Calculated properties

Compound & Symmetry & Theory & Energy of mixing from In2Ga2P3As and In2Al2P3As in the R3m structure [meV/atom] \\
\hline
In4AlGa3P6As2 & Pm & MACE-MPA-0+D3(BJ) (machine-learned potential) & -0.936 \\